Calculated properties

Hf₂CuSi₂ [C2/m] by r2SCAN -> theoretical density 10.03 g/cm^3, E_compound − E_competing phases 9 meV atom⁻¹, cohesion energy 5.91 eV per atom, density of states at the Fermi energy 0.36 per eV per atom
Ca2ZrO4 [Pbca], temperature: 300 by Boltzmann equation in r2SCAN -> orientationally averaged κ_lat at 300 K from r2SCAN 4.76 W/(m·K), minimum principal component of κph(300 K) from the BTE at the r²SCAN level 4.51 W/(m·K), ratio of κL in the most conductive direction to that in the least conductive at 300 K (Boltzmann transport, r²SCAN) 1.16, r2SCAN BTE mode-averaged phonon linewidth normalized by frequency at 300 K 2.18 %, off-diagonal share of the lattice thermal conductivity at 300 K from r2SCAN Boltzmann transport 14.29 %
InGaSe₃ [P6₁] by r2SCAN -> enthalpy of formation -0.71 eV per atom
DyIr₂Si₂ [P4/nmm], wavelength: 633, thickness: 10 by r2SCAN, for the best-conducting or the mean polarisation (remark: above a zero of ε1 at 1.51 eV that is too damped to count) -> energy ħω_pl of the lowest plasma resonance (highest-conductivity or mean polarisation) 20.41 eV